DFT results

We ran vdW-DF-C09 on intermetallic PtAl$_{5}$ in P4/mmm, No. 123 (at the lattice parameters of NiAl$_{5}$) and found that its density of electronic states g(E) within roughly 0.2 eV on either side of the Fermi level is 0.360 states/eV per atom. We ran DFT (PBEsol) on wurtzite BN and found that its VRH shear modulus G is 389.5 GPa, its aggregate Young's modulus Y (VRH) is 875.0 GPa, its elastic tensor component C$_{11}$ is 951.1 GPa, its elastic tensor component C$_{12}$ is 139.9 GPa and its elastic tensor component C$_{13}$ is 62.18 GPa. Experimentally, BN (cubic, F-43m) has a shear modulus of 409 GPa. Experimentally, BN (phase not stated) has a Young's modulus of 83 GPa (ceramic, hot pressed, about 5% porosity). We ran PET-OMAD-S (machine-learned potential) on the gallium aluminum antimonide Ga$_{2}$AlSb$_{3}$ in I-4m2, No. 119 and found that its VRH shear modulus G is 27.29 GPa, its aggregate Young's modulus Y (VRH) is 68.91 GPa, its elastic tensor component C$_{11}$ is 90.12 GPa, its elastic tensor component C$_{12}$ is 18.59 GPa, its elastic tensor component C$_{13}$ is 36.28 GPa and its elastic tensor component C$_{33}$ is 72.71 GPa. When HfTaVC2 in R3m is calculated with r2SCAN meta-GGA, the V/N is 12.5 Å3/atom. When tetragonal CsO$_{2}$ is calculated with r2SCAN meta-GGA, the density of electronic states g(E) within roughly 0.2 eV on either side of the Fermi level is 2.188 states/eV per atom and the average Fermi velocity is 0.894 10⁵ m/s. We ran r2SCAN meta-GGA on PbAg2S2 in P-3m1 (remark: doubtful: it includes the strain energy of another functional's geometry) and found that its ΔH$_{f}$ is -0.31 eV atom⁻¹. When RuAl in P213 is calculated with PET-OMAD-S (machine-learned potential), the longitudinal sound velocity v$_{l}$ (polycrystalline) is 6.169 km/s, the shear sound speed (polycrystalline) is 3.146 km/s and the Debye temperature Θ$_{D}$ from the average sound velocity is 438.9 K. We ran MACE-MPA-0 (machine-learned potential) on rock-salt TiN in Fm-3m, No. 225 (uniaxial [001] strain of +3.6%) and found that its strain energy is 17.08 meV atom⁻¹ and its uniaxial stress (tension positive) is 14.90 GPa.